* cubic In2O3, complex of a Mg dopant on an In site and a Mg dopant on an In site, charge -1, spin 1/2, on the In site with 6 O at a mean 2.18 Å and the In site with 6 O at a mean 2.19 Å, about C1 symmetry, nucleus: In with 6 O at 2.12 to 2.27 Å, 2.27 Å from the atom with the most spin: DD-PBE0 on HSE06 geometries (remark: this charge is never the stable one; the isotropic part lacks core polarization) ¹¹⁵In isotropic hyperfine constant -65.1 MHz, ¹¹⁵In dipolar hyperfine coupling T (A∥ = A_iso + 2T) -2.78 MHz